Calculated properties

Q: What does PBEsol give for the Si_{Al} defect in Al4Cu2Fe (I4/mmm) (1/20 substitution)?
A: The ΔE_sub is -0.06 eV.

Q: What does r2SCAN+D3(BJ) give for the Ru_{Cd} defect in chalcopyrite cadmium germanium diarsenide (I-42d) (1/10 substitution)?
A: The ΔE_sub is 1.52 eV.

Task: estimate the PBEsol result for the Hf_{Sc} defect (site 1 of 3) in Sc5SiS5 (C2/m) (1/20 substitution).
Answer: ΔE_sub 0.58 eV

Q: What does r²SCAN give for Ru substituting for Co in CoPtNi2Al2 (P4mm) (1 in 4)?
A: The ΔE_sub is 0.16 eV.

Task: estimate the LAK result for the Al_{B} defect in hR24-tungsten triboride (R-3m) (1/24 substitution) (remark: doubtful: it includes the strain energy of another functional's geometry).
Answer: ΔE_sub 3.88 eV

Task: estimate the r2SCAN+rVV10 result for Ca substituting for Ga in wolframite-type GaTaO4 (P2/c) (1 in 4).
Answer: ΔE_sub 0.06 eV

Q: What does r²SCAN give for the Nb_{Mo} defect in CuMo (P4/mmm) (1/16 substitution)?
A: The ΔE_sub is -0.30 eV.

Task: estimate the HSE06 result for the Pd_{Hf} defect in cotunnite hafnium(IV) oxide (1/8 substitution).
Answer: ΔE_sub 10.94 eV

Task: estimate the PBEsol result for the I_{Se} defect (next to 4 Mg) in Zn2HgMg2Se5 (I-4m2) (1/25 substitution).
Answer: ΔE_sub 1.31 eV

Task: estimate the PET-OMAD-S (machine-learned potential) result for S substituting for Se (5-fold site) in Pd3Se4 (P-1) (1 in 20).
Answer: ΔE_sub 0.13 eV

Q: What does r²SCAN give for the P_{Sb} defect (site 2 of 4) in Al4CdSb4S (Cm) (1/12 substitution)?
A: The ΔE_sub is -0.65 eV.

Task: estimate the LDA result for the Al_{Pb} defect in Pb3Zr5Sb (P6_3/mcm) (1/12 substitution) (remark: doubtful: it includes the strain energy of another functional's geometry).
Answer: ΔE_sub 0.22 eV

Task: estimate the AM05 result for the Ag_{Rh} defect in Sn4PdRhCa2 (Amm2) (1/4 substitution) (remark: doubtful: it includes the strain energy of another functional's geometry).
Answer: ΔE_sub 1.07 eV

Q: What does PBEsol give for the Ba_{Rb} defect in PdRb2Se2 (Immm) (1/16 substitution) (remark: doubtful)?
A: The ΔE_sub is -1.14 eV.

Task: estimate the rVV10 result for the Ga_{Pt} defect (next to 3 Se and 3 Te) in ordered PtSe1.2Te0.8 (P-3m1) (1/20 substitution).
Answer: ΔE_sub 0.04 eV

Q: What does HSE06 give for the Cu_{Ag} defect in Ag2Pd9Sc (P4/mmm) (1/8 substitution) (remark: doubtful: it includes the strain energy of another functional's geometry)?
A: The ΔE_sub is -0.10 eV.